DFT results

| Compound | Symmetry | Functional | Remark | Calculated band gap [eV] |
|---|---|---|---|---|
| C7NH3S | P1, #1 | r²SCAN+D3(BJ) | doubtful: this method may have relaxed the cell to another structure than the given one | 1.52 |